- MnTiSe3 (P21/m): HSE06 theoretical smallest direct gap 0.94 eV
- TaCrSi2 (#55): r2SCAN electron occupation of the 5d subshell per tantalum atom 4.2, normalized first moment of the occupied Ta 5d projected density of states about EF -3.19 eV, electron occupation of the 3d subshell per chromium atom 5.4, normalized first moment of the occupied Cr 3d projected density of states about EF -2.38 eV, electron occupation of the 3p subshell per silicon atom 2.8, normalized first moment of the occupied Si 3p projected density of states about EF -4.45 eV
- TiMoZn6 (#123): r2SCAN plasma frequency 3.90 eV, RMS Fermi velocity 4.83 ×10⁵ m/s, ρ0 × λ 16.7 ×10⁻¹⁶ Ω m², min. plasma freq. 3.27 eV, maximum plasma frequency 4.18 eV, ρ × λ (best axis) 13.9 ×10⁻¹⁶ Ω m²
- Ag2CuHgF6 (#14): r2SCAN+U EFG Vzz (Ag) -4.66 ×10²¹ V/m², asymmetry parameter of the electric field gradient at Ag 0.54, EFG Vzz (Cu) -23.3 ×10²¹ V/m², asymmetry parameter of the electric field gradient at Cu 0.08, Cu quadrupolar coupling constant CQ (absolute value) 124 MHz, highest NQR transition frequency for Cu 62.1 MHz
- Rb2MgZr2Se6 (C2/m): r2SCAN+rVV10 E_above_hull 0.0 meV/atom, E_coh per atom 4.46 eV/atom, D_calc 4.43 g/cm3
- RbPH2Cl8 (#2): r2SCAN+rVV10 electron effective mass for density of states calculations 3.0 m₀, NC (300 K) 1.3e+20 cm⁻³, spacing of the two lowest CBs 3.32 eV, effective mass of a hole (m*h) 6.4 m₀, DOS effective mass m*_DOS (holes) 8.3 m₀, hole effective density of states (Nv) at 300 K 6e+20 cm⁻³
- Rb4HgBr6 (#167): r2SCAN+rVV10 theoretical VBM–CBM gap 2.53 eV
- Zn4As2Se (#63): r2SCAN EFG Vzz (Se) -3.91 ×10²¹ V/m², asymmetry parameter of the electric field gradient at Se 0.04
- Ca2TiIr4Si3 (#115): r2SCAN CIELAB lightness L* 75, a* 3, b* value 5, CIELAB chroma C* 6
- BaAg2SiSeS3 (#1): r2SCAN electron effective mass for density of states calculations 0.29 m₀, NC (300 K) 3.8e+18 cm⁻³, spacing of the two lowest CBs 1.34 eV, effective mass of a hole (m*h) 0.46 m₀, DOS effective mass m*_DOS (holes) 0.46 m₀, hole effective density of states (Nv) at 300 K 7.9e+18 cm⁻³
- Sc3Ni6In2 (Im-3m): r2SCAN interband imaginary permittivity ε″ at 0.5 eV 106, interband imaginary permittivity ε″ at 0.75 eV 49, interband imaginary permittivity ε″ at 1 eV 32, interband imaginary permittivity ε″ at 1.25 eV 33, interband imaginary permittivity ε″ at 1.5 eV 48, interband imaginary permittivity ε″ at 2 eV 22
- Zn5TeSe4 (#160): r2SCAN electron effective mass for density of states calculations 0.13 m₀, NC (300 K) 1.1e+18 cm⁻³, spacing of the two lowest CBs 0.89 eV, effective mass of a hole (m*h) 0.67 m₀, DOS effective mass m*_DOS (holes) 1.7 m₀, hole effective density of states (Nv) at 300 K 5.4e+19 cm⁻³
- Sr2CeThP4 (#10): r2SCAN + SOC r2SCAN gap with SOC 0.69 eV
- K2OsO2(OH)4 (I4/mmm): HSE06 theoretical smallest direct gap 1.79 eV, theoretical Eg (with SOC) 1.87 eV, theoretical direct band gap with SOC 1.97 eV
- Co3Ni2Ir3 (C2/m): r2SCAN electron occupation of the 3d subshell per cobalt atom 7.7, normalized first moment of the occupied Co 3d projected density of states about EF -2.84 eV, electron occupation of the 3d subshell per nickel atom 8.8, normalized first moment of the occupied Ni 3d projected density of states about EF -2.25 eV, electron occupation of the 5d subshell per iridium atom 8.0, normalized first moment of the occupied Ir 5d projected density of states about EF -3.56 eV
- YCuZrS4 (Imma): r2SCAN elastic constant C11 133 GPa, elastic constant C12 43.6 GPa, elastic constant C13 54.3 GPa, elastic constant C22 114 GPa, elastic constant C23 58.1 GPa, elastic constant C33 114 GPa